HgAl4Sb4S in R3m by HSE06 -> calculated smallest direct gap 1.001 eV, hole mass (harmonic mean over directions) 0.210 m_e